Compound	Space group	Case	Theory	Surface energy [J m-2]
monoclinic SrCu₃Ge₂ (strontium copper germanide)	C2/m	(100) surface, thickness t = 21.3 Å	MACE-MPA-0 (machine-learned potential)	0.86